Simulation summary

Formula & Symmetry & Theory & Im ε_inter at ħω = 0.5 eV & Im ε_inter at ħω = 0.75 eV & Im ε_inter at ħω = 1 eV & Im ε_inter at ħω = 1.25 eV & Im ε_inter at ħω = 1.5 eV & Im ε_inter at ħω = 2 eV \\
\hline
V6MoFe & Cmmm, orthorhombic & r²SCAN & 93 & 66 & 49 & 37 & 33 & 27 \\
MgAg6Au5 & C2/m, monoclinic & r²SCAN & 109 & 36 & 16 & 9.8 & 6.0 & 2.6 \\